DFT results

r2SCAN+U predicts that Ca4FeMn7O24Sr4 (Cm) has a V/N of 10.7 Å3/atom.